Crystal	System	Theory	Remark	Isotropic hyperfine parameter a for ²⁷Al [MHz]	Axial part b of the aluminum-27 hyperfine interaction (A∥ = A_iso + 2b) [MHz]
AlN	molybdenum dopant on an aluminum site, charge 0, spin 1/2, about Cs symmetry, nucleus: Al with 4 N at 1.87 to 1.89 Å, 3.19 Å from the atom with the most spin, mean of 2 alike	PBEsol on HSE06 geometries	the ground state is unsure; the isotropic part lacks core polarization	0.06	0.32